Calculated properties

r2SCAN+SOC gives the B2 RhZn(110) surface (10.5 Å thin film) a workfunction of 4.9 eV. HSE06+D3 predicts that a nanosheet of monoclinic CdPbI₄ in C2/m, No. 12 (1 ML) has a calculated E$_g$ of 3.2 eV. LDA predicts that a tin atom occupying an aluminum lattice site (site 2 of 2) in ordered In$_{0.6}$Al$_{0.4}$Sb in R3m (substituted fraction x = 1/8) has a calculated ε(lowest unoccupied) − ε(highest occupied) of 0.000 eV. r2SCAN predicts that Ga substituting for Si in BaAu2SiSe4 in I222 (1 in 4) has a ΔE$_{sub}$ of -0.1 eV. PBEsol gives the ordered Ge$_{0.25}$Si$_{0.75}$(110) surface in I$\bar{4}$2d (slab thickness 15.5 Å, H-passivated) an ionization potential (IP) of 4.5 eV. SevenNet-l3i5 (machine-learned potential) predicts that Rb2TeO2F4 in I4/m has an incompressibility of 10 GPa. PBEsol gives KUO$_3$ in Pm$\bar{3}$m a net magnetic moment μ of 0.2 μB per atom. r2SCAN predicts that a palladium atom occupying an indium lattice site in Ni3Sn-type Ni$_3$In (substituted fraction x = 1/6) has a cell length a of 5.257 Å, a lattice parameter c of 4.184 Å, a mean dopant-site bond length (CN = 12) of 2.592 Å and a relative change in volume per atom of -1.137 %. LDA gives B1 InN a VRH shear modulus G of 109.0 GPa, a VRH-averaged elastic modulus E of 272.4 GPa, a stiffness matrix element C11 of 297.5 GPa, a stiffness matrix element C12 of 122.5 GPa, a stiffness matrix element C44 of 126.3 GPa and a polycrystalline Poisson's ratio ν (Hill average) of 0.249. optB88-vdW predicts that Sc3Zr3MnSb2 in P-62m (remark: doubtful: it includes the strain energy of another functional's geometry) has a ΔE$_f$ of -0.5 eV atom⁻¹. r2SCAN gives Hg2Zn4SSe5 in Cm an atomic volume of 24 Å^3/atom. SCAN+rVV10 predicts that Cl substituting for Se (site 4 of 4) in TaW3S4Se4 in Cm (1 in 8) has a density of electronic states g(E) within roughly 0.4 eV on either side of the Fermi level of 0.170 states/eV per atom. r2SCAN+D3(BJ)-ATM gives the RbSnCl$_3$(100) surface in P2$_1$/m (11.0 Å thin film) a calculated direct band gap of 3.710 eV. r2SCAN+rVV10 gives a neutral cobalt vacancy in RuCoAl in F$\bar{4}$3m (simulation box of 24 atoms) a density of electronic states g(E) within roughly 0.4 eV on either side of the Fermi level of 0.650 states/eV per atom, a spin polarization near the Fermi level of -38.91 %, a net spin magnetization integrated over the cell of 20.2 μB and a maximum spin magnetic moment on a single atom of 2.095 μB. r2SCAN predicts that Ca$_2$Al$_3$Si$_4$ in P2$_1$ has a cell length a of 5.755 Å, a length of lattice vector b of 7.871 Å and a lattice parameter c of 7.948 Å. HSE06 gives NiSnSb in R$\bar{3}$m a density of electronic states g(E) within roughly 0.4 eV on either side of the Fermi level of 0.392 states/eV per atom. PBEsol predicts that a neutral V vacancy in VTaO4 in I-4m2 (30-atom cell) has a density of electronic states g(E) within roughly 0.4 eV on either side of the Fermi level of 0.263 states/eV per atom, a spin polarization near the Fermi level of 94.18 %, a net spin magnetization integrated over the cell of 5 μB and a maximum spin magnetic moment on a single atom of 1.000 μB. r2SCAN+rVV10 predicts that WMo$_2$O$_8$ in P$\bar{3}$m1 has a density of electronic states g(E) within roughly 0.4 eV on either side of the Fermi level of 0.272 states/eV per atom. N12 predicts that stannite Cu$_2$CdGeTe$_4$ has a calculated widest band gap in the vicinity of the Fermi level of 0.272 eV and a calculated ε(lowest unoccupied) − ε(highest occupied) of 0.000 eV. HSE06 gives Ge substituting for As in Fr3Cu3As2 in R-3m (1 in 8) a calculated ε(lowest unoccupied) − ε(highest occupied) of 0.685 eV, a net spin magnetization integrated over the cell of 1 μB and a maximum spin magnetic moment on a single atom of 0.181 μB. r2SCAN+rVV10 gives a neutral Si vacancy (site 6 of 6) in Sn2Ge2Si3 in Cm (42-atom cell, from the pure elements) (remark: doubtful: it includes the strain energy of another functional's geometry) an energy of formation of 1.8 eV. r2SCAN+rVV10 predicts that the InGa$_3$Al$_2$N$_6$(10$\bar{1}$0) surface in P31m (9.6 Å thin film) has an ionization potential (IP) of 6.2 eV. TASK gives TaW3S7Se in Pm a density of electronic states g(E) within roughly 0.4 eV on either side of the Fermi level of 0.221 states/eV per atom. r2SCAN+rVV10 predicts that a neutral manganese vacancy (site 2 of 2) in Rb$_2$Mn$_3$S$_4$ in Ibam (simulation box of 36 atoms) (remark: not the ground state) has a net spin magnetization integrated over the cell of 53 μB and a maximum spin magnetic moment on a single atom of 4.328 μB.